[DD-RSH-CAM] GaAl2N3 (Cm, #8), H(i): transition level ε(+1/-1) measured from the VBM = 3.53 eV, transition level ε(+1/-1) measured down from the CBM = 1.89 eV
[HSE06] CsTeSe3 (P21/c, #14), N(Se), on the 4e position, fractional coordinates 0.12, 0.6, 0.47 (remark: further charges may be stable): transition level ε(0/-1) measured from the VBM = 0.30 eV, transition level ε(0/-1) measured down from the CBM = 1.00 eV